First-principles data

revPBE gives Pd2Ge in P63/mmc (at 12 GPa) an atomic volume of 14.7 Å³/atom.
rev-vdW-DF2 gives HgCs$_4$P$_2$ in R$\bar{3}$m, #166 an electron effective mass of 0.28 m₀.
PBE+U predicts that Cr$_4$HfSn$_5$O$_{15}$ in Cm, #8 has an atomic volume of 13.1 Å³/atom.
PBEsol predicts that MgZnO2 in P3m1 has an atomic volume of 11.8 Å³/atom.
PBE+D3(BJ) predicts that VZrS$_4$ in P$\bar{6}$m2, #187 (lattice fixed to that of ZrMoS$_4$) has a maximum spin magnetic moment on a single atom of 0.837 μB.
revPBE predicts that Ga$_2$In$_4$As$_3$Sb$_3$ in Amm2, #38 has an electronic DOS in a window of about ±0.4 eV centered on the Fermi energy of 0.306 states/eV per atom.
PBEsol gives Zr2N2O in I4/mmm (at 3 GPa) a lowest Γ-point phonon frequency excluding acoustic modes (imaginary reported as negative) of 144.9 cm-1.
r2SCAN predicts that a sheet of TaMoSe3Te has an electronic DOS in a window of about ±0.2 eV centered on the Fermi energy of 0.474 states/eV per atom.